With DFT (r2SCAN), we obtain for LiHfSnS₄ (space group Imma) a density of states at the Fermi level of 0.25 per eV per atom.
With r2SCAN+rVV10, we obtain for Mg3GaBi2 (space group C2/m) a density of states at the Fermi level of 0.28 per eV per atom.
With DFT (r2SCAN), we obtain for MoRu (space group C2/m) a density of states at the Fermi level of 0.59 per eV per atom.
With r2SCAN+rVV10, we obtain for Cs2HgCl (space group Cmcm) a density of states at the Fermi level of 0.60 per eV per atom.
Calculations on La3PtGe2 (space group Pnma) with DFT (r2SCAN) yield a density of states at the Fermi level of 0.35 per eV per atom.
Calculations on Ni3Mn2Cr(PO4)6 (space group P1) with r2SCAN+U yield a density of states at the Fermi level of 0.12 per eV per atom.
With DFT (r2SCAN), we obtain for Sc₂CoCu (space group Fm3̄m) a density of states at the Fermi level of 0.53 per eV per atom.
With DFT (r2SCAN), we obtain for La₆RhZn₅ (space group Immm) a density of states at the Fermi level of 0.69 per eV per atom.
Calculations on Hf₂ZrNiPd₃As₄ (space group Pm) with DFT (r2SCAN) yield a density of states at the Fermi level of 0.098 per eV per atom.
With DFT (r2SCAN), we obtain for Sc4AlC2Sb (space group P-6m2) a density of states at the Fermi level of 0.27 per eV per atom.
With DFT (r2SCAN), we obtain for YAg2Si2 (space group I4/mmm) a density of states at the Fermi level of 0.19 per eV per atom.
Calculations on Pt₃InSb₂ (space group Cmcm) with DFT (r2SCAN) yield a density of states at the Fermi level of 0.37 per eV per atom.
With r2SCAN+rVV10, we obtain for Sc₃HfSb₄ (space group Cmmm) a density of states at the Fermi level of 0.28 per eV per atom.
With DFT (r2SCAN), we obtain for Mg2IrGe2 (space group C2/m) a density of states at the Fermi level of 0.28 per eV per atom.
Calculations on MgAg6Zn12 (space group R-3m) with DFT (r2SCAN) yield a density of states at the Fermi level of 0.21 per eV per atom.
Calculations on Ba₂PtGe₃ (space group Fmmm) with DFT (r2SCAN) yield a density of states at the Fermi level of 0.49 per eV per atom.
Calculations on Mg₃Au₂Ga (space group Immm) with DFT (r2SCAN) yield a density of states at the Fermi level of 0.30 per eV per atom.
Calculations on BaSrRuO4 (space group I4mm) with DFT (r2SCAN) yield a density of states at the Fermi level of 0.25 per eV per atom.
Calculations on Y₁₂Fe₆Bi (space group Im3̄) with DFT (r2SCAN) yield a density of states at the Fermi level of 0.95 per eV per atom.
With DFT (r2SCAN), we obtain for Nb₂WAu (space group Cmmm) a density of states at the Fermi level of 0.59 per eV per atom.
Calculations on HfCo₂RuB (space group P4/mmm) with DFT (r2SCAN) yield a density of states at the Fermi level of 0.37 per eV per atom.
With DFT (r2SCAN), we obtain for Zr5Co4 (space group C2/m) a density of states at the Fermi level of 1.02 per eV per atom.
Calculations on K₂MgU₂Te₆ (space group C2/m) with r2SCAN+rVV10 yield a density of states at the Fermi level of 0.15 per eV per atom.
With DFT (r2SCAN), we obtain for SrAg₂Zn (space group Cmcm) a density of states at the Fermi level of 0.37 per eV per atom.
With DFT (r2SCAN), we obtain for Y4Ir (space group I4/m) a density of states at the Fermi level of 0.82 per eV per atom.
With DFT (r2SCAN), we obtain for BaAg₂ (space group I4₁/amd) a density of states at the Fermi level of 0.47 per eV per atom.
Calculations on NiAuAl (space group I4mm) with DFT (r2SCAN) yield a density of states at the Fermi level of 0.36 per eV per atom.
Calculations on MgPtZn₂ (space group I4/mmm) with DFT (r2SCAN) yield a density of states at the Fermi level of 0.22 per eV per atom.
With r2SCAN+rVV10, we obtain for CaLa₃P₄ (space group Pm3̄m) a density of states at the Fermi level of 0.68 per eV per atom.
With DFT (r2SCAN), we obtain for BaRu2Ga2B (space group P4/mmm) a density of states at the Fermi level of 0.46 per eV per atom.
Calculations on 1T'-TaTe₂ (space group C2/m) with r2SCAN+rVV10 yield a density of states at the Fermi level of 0.34 per eV per atom.
With DFT (r2SCAN), we obtain for Ba3Pt2InO9 (space group P63/mmc) a density of states at the Fermi level of 0.52 per eV per atom.